First-principles data

formula  symmetry  case  method  valence band maximum below the vacuum level [eV]
ZnWO4  P21/c  (010) surface, 11.7 Å film  r2SCAN  7.62